First-principles data

EAM (force field) predicts that TiW2 (Fd-3m) has a total energy with respect to the P-3m1 structure of 296.4 meV atom⁻¹.